Computed values

Si(111) with a full monolayer of H, one bound to each top Si atom, surface Si atom (bonded to H and 3 Si; 0.9 Å below the adsorbate-free surface's top heavy atom) beside intact adsorbed RuO4, coverage 0.87 per nm² / r2SCAN on r2SCAN+rVV10 geometries (remark: at best metastable, as a reacted form is lower; a bond of the surface opens) / Bader charge of Si (ground state) 0.37 e / Bader charge of Si (with the core hole, counting its charge) -0.84 e